First-principles data

r2SCAN+rVV10 run on (100)-cut slab of θ-Al2O3 (C2/m) with 6 cationic layers and vacuum on both sides, indexed on a 11.8 × 2.9 × 5.6 Å cell, 2×1 cell, with 1 H2O taken up on each face per 33 Å² cell (remark: not checked against measurements) finished: bond length averaged over cation layer 1 as counted from each of the two surfaces = 1.851 Å, bond length averaged over cation layer 2 as counted from each of the two surfaces = 1.849 Å, bond length averaged over cation layer 3 as counted from each of the two surfaces = 1.851 Å
r2SCAN+rVV10 run on unsupported (001) nanosheet comprising 6 cationic layers of orthorhombic Pca21-Hf0.5Zr0.5O2, polar axis c, Hf and Zr in alternate planes, 1×2 cell, with 3 × (F⁻ added on the positive face and O replaced by F on the negative face) per 53 Å² cell (remark: not checked against measurements; it may have no barrier to the lower form; only metastable) finished: average bond distance in metal layer 1 counting from the positively polarised surface = 2.079 Å, average bond distance in metal layer 2 counting from the positively polarised surface = 2.141 Å, average bond distance in metal layer 3 counting from the positively polarised surface = 2.139 Å, average bond distance in metal layer 4 counting from the positively polarised surface = 2.139 Å, average bond distance in metal layer 5 counting from the positively polarised surface = 2.138 Å, average bond distance in metal layer 6 counting from the positively polarised surface = 2.085 Å
r2SCAN+rVV10 run on isolated slab with 5 metal-atom layers built from bulk P21/c ZrO2 in the (111) orientation, at -3% biaxial strain, bare (remark: not checked against measurements) finished: bond length averaged over cation layer 1 as counted from each of the two surfaces = 2.098 Å, bond length averaged over cation layer 2 as counted from each of the two surfaces = 2.117 Å, bond length averaged over cation layer 3 as counted from each of the two surfaces = 2.120 Å
r2SCAN+rVV10 run on unsupported (111) nanosheet comprising 5 cationic layers of orthorhombic Pca21-HfO2, polar axis c, with 6 H2O taken up on each face per 45 Å² cell (remark: not checked against measurements) finished: average bond distance in metal layer 1 counting from the positively polarised surface = 2.119 Å, average bond distance in metal layer 2 counting from the positively polarised surface = 2.122 Å, average bond distance in metal layer 3 counting from the positively polarised surface = 2.122 Å, average bond distance in metal layer 4 counting from the positively polarised surface = 2.122 Å, average bond distance in metal layer 5 counting from the positively polarised surface = 2.126 Å
r2SCAN+rVV10 run on 6-cation-layer unsupported (112) slab of anatase TiO2 (space group I41/amd), with 1 × (O replaced by 2 F) on each face per 29 Å² cell (remark: not checked against measurements) finished: bond length averaged over cation layer 1 as counted from each of the two surfaces = 1.881 Å, bond length averaged over cation layer 2 as counted from each of the two surfaces = 1.940 Å, bond length averaged over cation layer 3 as counted from each of the two surfaces = 1.944 Å